With G0W0@r2SCAN, before the exciton, we obtain for Cs<sub>2</sub>GeCl<sub>6</sub> (Fm-3m) a theoretical fundamental gap from G0W0 without electron–hole interaction of 5.02 eV. With G0W0@r2SCAN, before the exciton, we obtain for BeLi<sub>2</sub>SiO<sub>4</sub> (Pc) a theoretical fundamental gap from G0W0 without electron–hole interaction of 9.76 eV.